BaLaPSe (space group R3m) was studied in HSE06, where its atomic volume equals 31.8 A^3/atom. The point defect Hf_{Y} (13-fold site) in Y6Co2Zn (space group #71) (1 out of 24) was studied in HSE12, where its electronic density of states near the Fermi level (within about 0.4 eV) equals 0.623 states/eV per atom. Within PBEsol, the point defect K_{La} (site 1 of 2) in C-type lanthanum sesquioxide (1 out of 16) is found to have a substitutional energy of 8.47 eV. Within r2SCAN, Pd8CuIn2 (space group #12) is found to have an atomic volume of 15.5 A^3/atom. When AgInSe2 (I-42d) is measured, the formation enthalpy is -241.8 kJ/mol. AgInSe2 (AISe) (space group #4) was studied in MACE-MPA-0 (machine-learned potential), where its formation energy equals -0.40 eV atom⁻¹. The (100) surface of Zr6MoRh (space group I4/mmm) (11.6 Å film) was studied in PBEsol, where its electronic density of states near the Fermi level (within about 0.2 eV) equals 1.119 states/eV per atom. Within HSE06, the MgCd3S3Se(11-20) surface (space group #156) (slab thickness = 10.4 Å) is found to have a calculated electronic band gap of 2.70 eV. Within HSE06, the CaGa2SiN4(100) surface (space group #121) (slab thickness = 12.3 Å) is found to have an average nearest-neighbour interatomic distance of 1.862 Å, a film thickness t from the outermost nuclear positions of 11.65 Å and a minimum nearest-neighbour distance of 1.716 Å. the Sc6As2S(110) surface (space group #12) (slab thickness = 10.6 Å) was studied in optPBE-vdW, where its electronic density of states near the Fermi level (within about 0.2 eV) equals 1.358 states/eV per atom. AlNbO4 (aluminum orthoniobate) (space group #15) was studied in SOGGA, where its calculated electronic band gap equals 2.72 eV. Within HSE06, the point defect Ca_{Au}[0] (site 4 of 5) in BaCaAu10 (space group #47) (supercell size: 24 atoms) is found to have an electronic density of states near the Fermi level (within about 0.4 eV) of 0.342 states/eV per atom. Within r2SCAN, the point defect Ag_{Pt} in PtCu6 (space group #166) (1 out of 4) is found to have a substitutional energy of 1.01 eV. Within rev-vdW-DF2, the (100) surface of YScAg4 (space group Cmmm) (7.6 Å film) (remark: doubtful: it includes the strain energy of another functional's geometry) is found to have a γ_surf of 1.19 J/m^2. the TaRh(001) surface (space group #129) (slab thickness = 17.9 Å) was studied in PBEsol, where its γ_surf equals 3.16 J/m^2. The point defect V_{Al}[0] (next to 3 Ni and 3 Pd) in Zr2Pd3NiAl2 (space group #156) (supercell size: 32 atoms) was studied in HSE06, where its electronic density of states near the Fermi level (within about 0.4 eV) equals 0.462 states/eV per atom. Nb12Fe2PdRu (space group #202) was studied in SevenNet-l3i5 (machine-learned potential), where its atomic volume equals 17.2 A^3/atom.